We ran DFT-LDA on InB3P4 in P-4m2 and found that its near-Fermi-level density of states (DOS, window half-width ≈ 0.4 eV) is 0.119 states/eV per atom.
We ran r2SCAN+SOC on In substituting for Pd in Pd2Sn3 in P63/mmc (1 in 12) and found that its near-Fermi-level density of states (DOS, window half-width ≈ 0.4 eV) is 0.366 states/eV per atom.
We ran DFT-LDA on Al5 Co6 Ga3 in #6 and found that its near-Fermi-level density of states (DOS, window half-width ≈ 0.4 eV) is 0.716 states/eV per atom.
We ran vdW-DF-cx on indium at the molybdenum position (site 1 of 2) in Mo2 S8 Sn1 V1 in #156 (substituted fraction x = 1/6) and found that its near-Fermi-level density of states (DOS, window half-width ≈ 0.4 eV) is 0.345 states/eV per atom, its spin polarization near the Fermi level is -14.14 % and its maximum site-projected spin moment is 0.832 μB.